| crystal | symmetry | system | method | result | measured |
|---|---|---|---|---|---|
| AlBN2 | P3m1, #156 | - | PW91 | V/N 8.4 Å3/atom | - |
| rutile stannic oxide | - | ε_[001] = +1.5%, uniaxial | GW (G₀W₀@PBE) | theoretical minimum direct band gap 1.850 eV | unstrained SnO2 (rutile, P42/mnm): band gap = 3.5 eV |